Computed values

Compound, Symmetry, System, Functional, "Computed direct gap Eg,dir [eV]"
(10-10) trigonal potassium hexafluorogermanate surface, -, 4.9 Å thick film, HSE06@PBE, 8.089
rhombohedral molybdenum disulfide, -, "isolated sheet, 5-layer", HSE06@PBE, 2.122
trigonal MoSeTe, P-3m1, "isolated sheet, 2-layer", HSE06@PBE, 1.925
Mg2SnO4, Pbam, -, hybrid DFT (HSE06), 4.377